| Formula | Symmetry | Theory | Computed band gap [eV] |
|---|---|---|---|
| Y5Mo2O12 | C2/m | r2SCAN | 0.4 |